Computed values

Compound & Symmetry & Functional & Remark & Mixing enthalpy with respect to Cm Al4As3Sb and Cm Al4P3Sb [meV per atom] \\
\hline
Al4AsP2Sb & Cm & PBEsol0 & doubtful: it includes the strain energy of another functional's geometry & -1.579 \\